hexagonal MoTe₂, Cuᵢ defect, with the pure elements as reservoirs by r2SCAN+rVV10 with HSE06 band edges (remark: a lower state may be missing; not checked against measurements) → midgap formation energy 0.94 eV, equilibrium charge state for a mid-gap Fermi level 1 e
Al₇BN₈ (space group Cm), Naᵢ defect, an ordered alloy, with the pure elements as reservoirs by r2SCAN with HSE06 band edges (remark: a lower state may be missing; not checked against measurements) → midgap formation energy 2.85 eV, equilibrium charge state for a mid-gap Fermi level 1 e
ferroelectric orthorhombic O₂Zr, Mg_Zr defect, with the pure elements as reservoirs by rev-vdW-DF2 with HSE06 band edges (remark: not checked against measurements) → midgap formation energy 3.75 eV, equilibrium charge state for a mid-gap Fermi level -2 e
cubic diamond (C), Moᵢ defect, with the pure elements as reservoirs by r2SCAN with HSE06 band edges (remark: a lower state may be missing; not converged with the cell's size; not checked against measurements) → midgap formation energy 19.39 eV, equilibrium charge state for a mid-gap Fermi level 0.00 e
ordered In₀.₇₅Al₀.₂₅As (space group P4̄3m), C_Al defect, an ordered alloy, with the pure elements as reservoirs by r2SCAN+rVV10 with HSE06 band edges (remark: not checked against measurements) → midgap formation energy 5.29 eV, equilibrium charge state for a mid-gap Fermi level 1 e
ordered Hf₀.₅Zr₀.₅O₂ (space group P2₁), Ga_Zr defect, an ordered alloy, with the pure elements as reservoirs by HSE06 (remark: a hybrid suits this metal reservoir poorly; not checked against measurements) → midgap formation energy 6.07 eV, equilibrium charge state for a mid-gap Fermi level -1 e, formation energy at the VBM for charge state +1 6.50 eV, formation energy at the VBM for charge state -1 8.94 eV
zinc-blende Ge₀.₅Si₀.₅, Sc_Ge defect, with the pure elements as reservoirs by HSE06 (remark: a hybrid suits this metal reservoir poorly; not checked against measurements) → midgap formation energy 2.09 eV, equilibrium charge state for a mid-gap Fermi level -1 e, formation energy at the VBM for charge state 0 2.29 eV, formation energy at the VBM for charge state -1 2.63 eV
t-HfO₂, Feᵢ defect, in the growth that favours it most, with chemical potentials relative to the elements of 0 eV for Fe by r2SCAN with HSE06 band edges (remark: a lower state may be missing; not checked against measurements) → midgap formation energy 2.72 eV
GaInO₄Zn (space group R3m), Gd_Zn defect, with the pure elements as reservoirs by r2SCAN with HSE06 band edges (remark: the guest's 4f shell is frozen; not checked against measurements) → midgap formation energy -5.07 eV, equilibrium charge state for a mid-gap Fermi level 1 e
tetragonal PbTiO3 (space group P4mm), Cu on Pb's site, with the pure elements as reservoirs by rev-vdW-DF2 with HSE06 band edges (remark: not checked against measurements) → midgap formation energy 2.07 eV, equilibrium charge state for a mid-gap Fermi level 0.00 e
zinc-blende CdS (space group F-43m), Ti on Cd's site, with the pure elements as reservoirs by rev-vdW-DF2 with HSE06 band edges (remark: not checked against measurements) → midgap formation energy -1.50 eV, equilibrium charge state for a mid-gap Fermi level 2 e
zinc-blende GaAs (space group F-43m), Ba on Ga's site, with the pure elements as reservoirs by r2SCAN with HSE06 band edges (remark: not converged with the cell's size; not checked against measurements) → midgap formation energy 1.65 eV, equilibrium charge state for a mid-gap Fermi level -1 e